{"formula": "cobalt disilicide", "sg": "No. 225", "case": "unsupported (111) film with a thickness of 1.23 nm, made, 12 atomic layers, Si termination top and bottom, bulk-truncated d_12(Si–Co) = 0.77 Å, ordered O adatoms (8.2 nm⁻²) on the top face only", "xc": "r²SCAN", "remark": "not checked against measurements", "E_ads per O atom (vs. ½ O2, negative = exothermic, ZPE excluded) [eV]": -2.57}
{"formula": "iridium", "sg": "No. 225", "case": "unsupported (111) film with a thickness of 0.67 nm, made, 3 atomic planes, ordered array of 7.8 O adatoms per nm² on the upper surface", "xc": "r²SCAN", "remark": "not checked against measurements; magnetic here, unlike the bulk, perhaps spuriously", "E_ads per O atom (vs. ½ O2, negative = exothermic, ZPE excluded) [eV]": -1.62}
{"formula": "elemental rhodium", "sg": "No. 225", "case": "unsupported (110) film with a thickness of 1.21 nm, made, 9 atomic planes, ordered array of 9.8 O adatoms per nm² on the upper surface", "xc": "r²SCAN", "remark": "not checked against measurements; magnetic here, unlike the bulk, perhaps spuriously", "E_ads per O atom (vs. ½ O2, negative = exothermic, ZPE excluded) [eV]": -1.65}
{"formula": "copper dialuminide", "sg": "No. 140", "case": "unsupported (110) film with a thickness of 1.84 nm, made, 17 atomic planes, both surfaces truncated at the Al plane 1.35 Å above the next Al plane, ordered array of 4.9 O adatoms per nm² on the upper surface", "xc": "RPBE on rescaled r2SCAN geometries", "remark": "not checked against measurements", "E_ads per O atom (vs. ½ O2, negative = exothermic, ZPE excluded) [eV]": -3.85}
{"formula": "NiSi", "sg": "Pnma", "case": "free-standing 1.84 nm thick (010) film, 11 atomic layers, with 3.5 O atoms/nm² adsorbed in an ordered layer on the top face", "xc": "PBEsol on rescaled r2SCAN geometries", "remark": "not checked against measurements", "E_ads per O atom (vs. ½ O2, negative = exothermic, ZPE excluded) [eV]": -3.62}
{"formula": "scandium trialuminide", "sg": "No. 221", "case": "unsupported (100) film with a thickness of 1.02 nm, made, thickness 5 atomic layers, two Al-terminated surfaces, plus an ordered top-side O adlayer, areal density 6 at./nm²", "xc": "r²SCAN", "remark": "not checked against measurements", "E_ads per O atom (vs. ½ O2, negative = exothermic, ZPE excluded) [eV]": -4.01}
{"formula": "ruthenium monoaluminide", "sg": "No. 221", "case": "unsupported (110) film with a thickness of 0.63 nm, made, 3 atomic planes, ordered array of 7.9 O adatoms per nm² on the upper surface", "xc": "PBEsol on rescaled r2SCAN geometries", "remark": "not checked against measurements", "E_ads per O atom (vs. ½ O2, negative = exothermic, ZPE excluded) [eV]": -3.21}